LiNbO3-type ZnGeO3 (R3c) (under +5.4% shear between [1-100] and [11-20]) was studied in N12, where its mean high-frequency relative permittivity equals 4.444 and its long-wavelength refractive index n∞ averaged over polarisation directions equals 2.108.
Within HSE06, Hf2TiTe6 (C2/m) is found to have a density of states within about 0.2 eV of the Fermi energy of 0.176 states/eV per atom.
WPt2Cu (P4/mmm) was studied in r²SCAN, where its density of states within about 0.2 eV of the Fermi energy equals 0.439 states/eV per atom, its avg. Fermi velocity vF equals 5.734 10⁵ m/s, its intraband plasma frequency ωp (isotropic average) equals 5.940 eV, its ab-plane unscreened plasma frequency equals 6.117 eV, its ωp ∥ c equals 5.571 eV and its ⟨ρλ⟩ (orientational average) equals 10.32 10⁻¹⁶ Ω m².
Nb3SeS5 (R3) was studied in HSE06+D3(BJ), where its calculated band gap equals 0.00 eV.